c-boron nitride, zinc at an interstitial site, μ$_i$ = μ$_i$(pure element) for every species by HSE06 hybrid DFT (remark: a lower state may be missing; the guest may have taken a host atom's site; not converged with the cell's size; not checked against measurements) => formation energy with Fermi level at valence band top (charge -1) 19.32 eV, formation energy with Fermi level at valence band top (charge -2) 24.23 eV
tetragonal barium titanate (P4mm), molybdenum dopant on a titanium site, best-case growth conditions for incorporation, μ_Mo = 0 eV and μ_Ti = -3.85 eV with the elemental standard states as zero by r2SCAN with HSE06 band edges + a polaron self-interaction correction (remark: the perfect host is probably unstable at 0 K; not checked against measurements) => formation energy with Fermi level at valence band top (charge +1) -2.69 eV
rutile SnO2 (P42/mnm), interstitial Zn, in the growth that favours it most, with chemical potentials relative to the elements of -0.48 eV for Zn by r2SCAN with HSE06 band edges + a hydrogenic model with r2SCAN's band mass (remark: a lower state may be missing; not checked against measurements) => formation energy with Fermi level at valence band top (charge +1) -0.73 eV, formation energy with Fermi level at valence band top (charge 0) 2.10 eV
α-alumina (R$\bar{3}$c), phosphorus dopant on an oxygen site, μ$_i$ = μ$_i$(pure element) for every species by HSE06 hybrid DFT (remark: an unsure finite-size correction; not checked against measurements) => formation energy with Fermi level at valence band top (charge +7) -6.57 eV
zincblende indium phosphide, scandium dopant on an indium site, best-case growth conditions for incorporation, μ_Sc = -3.43 eV and μ_In = -0.71 eV with the elemental standard states as zero by r2SCAN+rVV10 with HSE06 band edges (remark: not checked against measurements) => formation energy with Fermi level at valence band top (charge 0) 1.34 eV, formation energy with Fermi level at valence band top (charge -1) 3.64 eV, formation energy with Fermi level in mid gap 1.34 eV
trigonal lithium niobate, germanium dopant on a niobium site, best-case growth conditions for incorporation, μ_Ge = -3.27 eV and μ_Nb = -7.58 eV with the elemental standard states as zero by r2SCAN with HSE06 band edges (remark: not checked against measurements) => formation energy with Fermi level at valence band top (charge +3) -1.50 eV, formation energy with Fermi level at valence band top (charge +2) -0.16 eV, formation energy with Fermi level at valence band top (charge +1) 1.29 eV, formation energy with Fermi level at valence band top (charge 0) 2.42 eV, formation energy with Fermi level at valence band top (charge -1) 3.64 eV, formation energy with Fermi level in mid gap 1.12 eV
B-tantalum pentoxide (C2/c), zirconium dopant on a tantalum site, best-case growth conditions for incorporation, μ_Zr = -9.04 eV and μ_Ta = -8.07 eV with the elemental standard states as zero by r2SCAN with HSE06 band edges + a polaron self-interaction correction (remark: not checked against measurements) => formation energy with Fermi level at valence band top (charge 0) 2.25 eV
hafnium oxide (Pca2$_1$), arsenic dopant on an oxygen site, 4a site with 3 Hf and 1 O neighbours averaging 2.21 Å, best-case growth for this defect, Δμ_As = -0.22 eV and Δμ_O = -4.64 eV referenced to the elemental phases by r2SCAN with HSE06 band edges (remark: an unsure finite-size correction; not checked against measurements) => formation energy with Fermi level at valence band top (charge +5) -7.21 eV, formation energy with Fermi level at valence band top (charge +4) -4.53 eV
ordered InAs$_{0.25}$P$_{0.75}$ (P$\bar{4}$3m), tungsten at an interstitial site, alloy with ordered site occupancies, growth conditions best suited to forming the defect, μ_W − μ_W(elemental) = -0.17 eV by r2SCAN+rVV10 with HSE06 band edges (remark: a lower state may be missing; an unsure finite-size correction; not checked against measurements) => formation energy with Fermi level at valence band top (charge +4) 3.19 eV
ordered Hf$_{0.5}$Zr$_{0.5}$O$_2$ (Cmmm), aluminum at an interstitial site, under the most favourable growth conditions for the dopant, Δμ_Al = -0.49 eV relative to the elemental phase by r2SCAN with HSE06 band edges (remark: a lower state may be missing; the host itself is unstable; the chemical potentials are unsure; not checked against measurements) => formation energy with Fermi level at valence band top (charge +3) -10.19 eV, formation energy with Fermi level in mid gap -2.25 eV
yttrium aluminum garnet (YAG), boron dopant on an oxygen site, best-case growth conditions for incorporation, μ_B = -0.37 eV and μ_O = -5.5 eV with the elemental standard states as zero by r2SCAN with HSE06 band edges (remark: an unsure finite-size correction; not checked against measurements) => formation energy with Fermi level at valence band top (charge +5) -12.74 eV, formation energy with Fermi level at valence band top (charge +4) -9.06 eV, formation energy with Fermi level at valence band top (charge +3) -7.17 eV, formation energy with Fermi level at valence band top (charge -3) 22.03 eV, formation energy with Fermi level in mid gap 2.21 eV
WO3 (P21/c), C on O's site, on the 4e site with 2 W neighbours at a mean 1.97 Å, in the growth that favours it most, with chemical potentials relative to the elements of 0 eV for C and -2.3 eV for O by r2SCAN with HSE06 band edges (remark: a lower state may be missing; an unsure finite-size correction; not checked against measurements) => formation energy with Fermi level at valence band top (charge +6) -13.71 eV, formation energy with Fermi level in mid gap -4.39 eV